According to r²SCAN+rVV10, ZnPbAs₂ (zinc lead arsenide) [R3m] has a mean density of states in a window of roughly ±0.2 eV centred on E_F of 0.111 states/eV per atom.
According to DFT-LDA, HfPtSSe₃ [P3m1] has a mean density of states in a window of roughly ±0.2 eV centred on E_F of 0.151 states/eV per atom.
At the DFT-LDA level, Ba₂Cd₂Au₄ZnAg [C222] (remark: doubtful) shows a mean density of states in a window of roughly ±0.2 eV centred on E_F of 0.395 states/eV per atom.
According to optB86b-vdW, Rh2GeSb [Pmc21] has a mean density of states in a window of roughly ±0.2 eV centred on E_F of 0.189 states/eV per atom.
At the MS2 level, VTaAl₆ intermetallic [P4/mmm] (remark: doubtful: the average over energy may be far from the value at the Fermi level itself, and can even change the other way) shows a mean density of states in a window of roughly ±0.2 eV centred on E_F of 0.155 states/eV per atom.
According to hybrid DFT (HSE06), Hf₂MnVPt₄ intermetallic [Cmmm] has a mean density of states in a window of roughly ±0.2 eV centred on E_F of 0.348 states/eV per atom, a DOS spin polarization near E_F of 6.79 % and a largest on-site spin moment of 4.393 μ_B.
At the hybrid DFT (HSE06) level, Sc₂HfIr₂ intermetallic [P-3m1] (+0.75% strain applied along the [11-20] axis) shows a mean density of states in a window of roughly ±0.2 eV centred on E_F of 0.500 states/eV per atom, a strain energy E_s of 0.511 meV per atom and a uniaxial normal stress (compression negative) of 0.956 GPa.
At the r²SCAN+SOC level, PdCu₄Sb (palladium copper antimonide) [F-43m] (shear strain of +1.12% between the [001] and [110] directions) shows a mean density of states in a window of roughly ±0.2 eV centred on E_F of 0.387 states/eV per atom, a strain energy E_s of 0.239 meV per atom and a shearing stress of 0.504 GPa.